Calculated properties

Ca2CuF8(100) slab (C2/m, No. 12), film 8.9 angstroms in thickness | PBEsol+D3(BJ) | ionisation energy 7.00 eV
Ag4Si2Te5Se (Cm) | DFT (r2SCAN) | formation energy -0.10 eV per atom
Sn3Pt2S10 (C2/m, No. 12) | GW (G0W0@r2SCAN) | calculated largest Eg near the Fermi energy 2.258 eV | calculated occupied-unoccupied gap 2.258 eV
ScHfCoZn(110) slab (P4mm, No. 99), film 9.0 angstroms in thickness | r2SCAN+rVV10 | vacuum work function 4.06 eV